Calculated properties

Formula & Space group & Case & Theory & Calculated band gap [eV] & measured \\
\hline
rock-salt YSe & Fm-3m & (001) surface, 14.2 Å film & WC & 0.0 & bulk YSe (Fm-3m): band gap 0 eV (a metal, no gap) \\